Computed values

| formula | space group | functional | result |
|---|---|---|---|
| NaLiCaCl4 | Imma | r2SCAN+rVV10 | electron DOS effective mass 2.0 m0; effective density of states in the conduction band at room temperature 7.3e+19 per cm³; energy separation to the next conduction band 0.14 eV; mh* 2.3 m0; hole DOS mass mdh 4.8 m0; effective density of states for holes at room temperature 2.7e+20 per cm³ |
| Li3CoMn2O6 | C2, no. 5 | r2SCAN+U | electron DOS effective mass 8.8 m0; effective density of states in the conduction band at room temperature 6.6e+20 per cm³; separation between the lowest conduction band and the next one of the same spin 0.20 eV; mh* 7.3 m0; hole DOS mass mdh 14 m0; effective density of states for holes at room temperature 1.3e+21 per cm³ |
| RbNd(CO3)2 | C2/c, no. 15 | r²SCAN | electron DOS effective mass 1.3 m0; effective density of states in the conduction band at room temperature 3.9e+19 per cm³; energy separation to the next conduction band 0.25 eV; mh* 5.5 m0; hole DOS mass mdh 7.7 m0; effective density of states for holes at room temperature 5.4e+20 per cm³ |
| CsMnAmSe3 | Cmcm | r2SCAN+rVV10 | electron DOS effective mass 12 m0; effective density of states in the conduction band at room temperature 1e+21 per cm³; separation between the lowest conduction band and the next one of the same spin 0.00 eV; mh* 1.6 m0; hole DOS mass mdh 2.6 m0; effective density of states for holes at room temperature 1e+20 per cm³ |
| GdPdBi | F-43m | r2SCAN+rVV10 | electron DOS effective mass 2.7 m0; effective density of states in the conduction band at room temperature 1.1e+20 per cm³; separation between the lowest conduction band and the next one of the same spin 0.56 eV; mh* 0.23 m0; hole DOS mass mdh 0.56 m0; effective density of states for holes at room temperature 1e+19 per cm³ |
| Cs4I3Br | Cmmm, no. 65 | r2SCAN+rVV10 | electron DOS effective mass 0.36 m0; effective density of states in the conduction band at room temperature 5.4e+18 per cm³; energy separation to the next conduction band 0.24 eV; mh* 5.7 m0; hole DOS mass mdh 6.0 m0; effective density of states for holes at room temperature 3.7e+20 per cm³ |
| RbCuPtCl6 | P312, no. 149 | r2SCAN+rVV10 | electron DOS effective mass 10 m0; effective density of states in the conduction band at room temperature 8.1e+20 per cm³; energy separation to the next conduction band 0.06 eV; hole DOS mass mdh 43 m0; effective density of states for holes at room temperature 7.1e+21 per cm³; energy separation between the two highest valence bands 0.00 eV |
| Rb2Bi2S3F2 | C2/m, no. 12 | r2SCAN+rVV10 | electron DOS effective mass 1.1 m0; effective density of states in the conduction band at room temperature 2.9e+19 per cm³; energy separation to the next conduction band 0.82 eV; mh* 1.0 m0; hole DOS mass mdh 1.7 m0; effective density of states for holes at room temperature 5.4e+19 per cm³ |
| Al2AmS4 | Cccm | r²SCAN | electron DOS effective mass 0.41 m0; effective density of states in the conduction band at room temperature 6.6e+18 per cm³; separation between the lowest conduction band and the next one of the same spin 0.33 eV; ΔE from CBM to opposite-spin CBM 0.55 eV; mh* 25 m0; hole DOS mass mdh 12 m0 |
| KReF6 | R-3m, no. 166 | r²SCAN | electron DOS effective mass 3.8 m0; effective density of states in the conduction band at room temperature 1.9e+20 per cm³; separation between the lowest conduction band and the next one of the same spin 4.56 eV; ΔE from CBM to opposite-spin CBM 0.82 eV; mh* 20 m0; hole DOS mass mdh 8.6 m0 |
| TbAg(C2O4)(SO4)·H2O | C2/m, no. 12 | r2SCAN+rVV10 | electron DOS effective mass 9.8 m0; effective density of states in the conduction band at room temperature 7.7e+20 per cm³; energy separation to the next conduction band 0.04 eV; mh* 3.1 m0; hole DOS mass mdh 6.3 m0; effective density of states for holes at room temperature 3.9e+20 per cm³ |
| C11H11F3N2O3S | P-1, no. 2 | r2SCAN+rVV10 | electron DOS effective mass 7.4 m0; effective density of states in the conduction band at room temperature 5.1e+20 per cm³; energy separation to the next conduction band 0.22 eV; mh* 31 m0; hole DOS mass mdh 17 m0; effective density of states for holes at room temperature 1.8e+21 per cm³ |
| Na4BrCl3 | Pm-3m, no. 221 | r²SCAN | electron DOS effective mass 0.39 m0; effective density of states in the conduction band at room temperature 6e+18 per cm³; energy separation to the next conduction band 2.20 eV; mh* 2.9 m0; hole DOS mass mdh 6.9 m0; effective density of states for holes at room temperature 4.5e+20 per cm³ |
| Li2Cu2IrO6 | C2/m, no. 12 | r²SCAN | electron DOS effective mass 3.8 m0; effective density of states in the conduction band at room temperature 1.8e+20 per cm³; separation between the lowest conduction band and the next one of the same spin 0.09 eV; mh* 2.8 m0; hole DOS mass mdh 3.3 m0; effective density of states for holes at room temperature 1.5e+20 per cm³ |
| K2HgNp3O12 | C2/m, no. 12 | r²SCAN | electron DOS effective mass 19 m0; effective density of states in the conduction band at room temperature 2.1e+21 per cm³; separation between the lowest conduction band and the next one of the same spin 0.01 eV; ΔE from CBM to opposite-spin CBM 0.02 eV; hole DOS mass mdh 19 m0; effective density of states for holes at room temperature 2.1e+21 per cm³ |
| SrCd2Cl6 | P-31m, no. 162 | r2SCAN+rVV10 | electron DOS effective mass 0.42 m0; effective density of states in the conduction band at room temperature 6.8e+18 per cm³; energy separation to the next conduction band 1.05 eV; mh* 3.4 m0; hole DOS mass mdh 5.2 m0; effective density of states for holes at room temperature 3e+20 per cm³ |